{"formula": "monoclinic In₂CuAg₂", "sg": "C2/m", "xc": "PET-OMat-S (machine-learned potential)", "volume [Å³ per atom]": 19.2}
{"formula": "trigonal PdCo₂Fe₃", "sg": "P3̄m1", "xc": "revTPSS", "density of states within about 0.2 eV of the Fermi level [states/eV per atom]": 1.075, "spin polarisation near the Fermi level [%]": -72.77, "largest spin moment on one atom [μB]": 2.895}